Q: What does PBEsol give for a single N adatom on Rh(111)?
A: The shortest distance to an Rh atom at the most stable adsorption site is 1.88 angstrom, the adsorption height at the most stable site, measured from the clean surface's topmost atom is 1.06 angstrom, the q_Bader at the most stable adsorption site is -0.68 e, the abs(μ_spin) on the adatom (Hirshfeld, lowest site) is 0.00 Bohr magnetons and the relative energy of the hcp site with respect to the fcc site is -0.167 eV.